First-principles data

formula; symmetry; system; functional; result
In2 Mn1 Sn1 Te4; I-42m; (001)-plane biaxial strain: +1.6%, cell clamped out of plane; DFT-PBEsol; "largest local magnetic moment (spin contribution) 4.057 μB; energy relative to the unstrained structure 2.495 meV/atom; mean biaxial stress (tension positive) 0.890 GPa"
Co1 In4 La1; Cmcm; -; DFT-PBE; largest local magnetic moment (spin contribution) 0.000 μB